DFT results

Ru(DMBD)(CO)3/O3 thermal ALD of Ru on Ru(0001) with an additional H2 pulse at the end of each cycle, doses: 10 Pa for 2 s then 100 Pa for 10 s then 100 Pa for 10 s, with 5 s purges, dmbd: 2,3-dimethylbutadiene by a mean-field microkinetic model on r2SCAN+rVV10//rev-vdW-DF2 (worse than guessing on published processes) (remark: this model missed its lab check; the model has no sink for the precursor's carbon, so any that stays limits growth; self-limited growth) -> net Ru growth per cycle (200 °C) 1.8 atoms/nm², net Ru growth per cycle (300 °C) 3.0 atoms/nm², net Ru growth per cycle (400 °C) 3.0 atoms/nm²